Simulation summary

DFT-r2SCAN gives interstitial H in amorphous In-Sn-Zn-O with an In:Sn:Zn atomic ratio of 4:1:1 (q = -1, O–H group with O–In = 2.25, 2.32, 2.34 Å and H···O = 2.7 Å to the next O) (remark: a learned potential made the glass; this method's wavenumbers just missed their lab check) a harmonic O–H stretch wavenumber of 3754 1/cm, a d_O-H of 0.965 angstrom and a QB(H) of 0.56 e.
DFT-r2SCAN predicts that a-In-Si-O (In:Si = 5:1) containing an H_i defect (q = -1, O–H group with O–In = 2.22, 2.23, 2.23 Å and H···O = 1.61 Å to the next O) (remark: a learned potential made the glass; this method's wavenumbers just missed their lab check) has a harmonic O–H stretch wavenumber of 2846 1/cm, a d_O-H of 1.007 angstrom and a QB(H) of 0.61 e.
DFT-r2SCAN gives interstitial H in amorphous In-Si oxide (In:Si = 14:1) (charge +1, as a hydroxyl whose O is bonded to In at 2.22 Å, In at 2.28 Å, In at 2.44 Å, with the next O 1.82 Å from H) (remark: a learned potential made the glass; this method's wavenumbers just missed their lab check) a harmonic O–H stretch wavenumber of 3306 1/cm, a d_O-H of 0.986 angstrom and a QB(H) of 0.61 e.